Simulation summary

Al₂CdZr [#123], with the lattice vectors of ZrGaAl₂; vdW-DF2; Debye temperature from elastic constants 422.5 K
HfN₈V₆Zr [#69]; GFN1-xTB (tight binding); volume 8.7 Å³ per atom
SSnZn [#11], with the lattice vectors of HgSnS; r²SCAN; electronic density of states near the Fermi level (within about 0.2 eV) 0.209 states/eV per atom
CrAl [Pm-3m]; MACE-MPA-0 (machine-learned potential); volume 14.1 Å³ per atom
PSeSn [#52], ε_biax = -3% in the (001) plane, all other strains zero; rev-vdW-DF2; harmonic mean of the directional hole effective masses 0.462 m_0; strain energy E_s 13.59 meV atom⁻¹; half-trace of the in-plane stress tensor (compression negative) -2.815 GPa
In₂O₆Sr₃ [#139], biaxially strained by +0.75% in the (001) plane; MACE-MPA-0 (machine-learned potential); strain energy E_s 1.148 meV atom⁻¹; half-trace of the in-plane stress tensor (compression negative) 1.482 GPa
Hf₂O₆PbSr [#51], Pmma site ordering, fraction of unlike pairs = 67%; HSE (remark: doubtful: it includes the strain energy of another functional's geometry); ΔE vs. Imm2 order 1.092 meV atom⁻¹
BaO₆PbSn₂ [#38], biaxially strained by +1% in the (001) plane; r²SCAN; length of lattice vector a 4.169 Å; b-axis length 8.338 Å; c-axis lattice parameter 8.144 Å; D_calc 7.952 g/cm³; ⟨d_NN⟩ 2.181 Å; minimum first-shell distance around Ba 2.814 Å